Calculated properties

tetragonal MgCu2SnTe4 (space group #111), neutral Sn vacancy defect, 32-atom cell, chemical potentials of the pure elements
functional: DFT-r2SCAN
E_f: 2.39 eV

LiOH (space group P4/nmm), neutral Li interstitial, 48-atom cell, from the pure elements
functional: r2SCAN+D4
remark: doubtful: it includes the strain energy of another functional's geometry
E_f: 0.98 eV

tetragonal Hf2Zr2O (space group #123), neutral Hf vacancy defect (12-fold site), 40-atom cell, chemical potentials of the pure elements
functional: DFT-PBEsol
E_f: 2.79 eV

monoclinic La4SnSbSe2 (space group #10), neutral Sb antisite on the Se site (site 2 of 2), 32-atom cell, chemical potentials of the pure elements
functional: r2SCAN+D3(BJ)+SOC
remark: doubtful: it includes the strain energy of another functional's geometry
E_f: 1.56 eV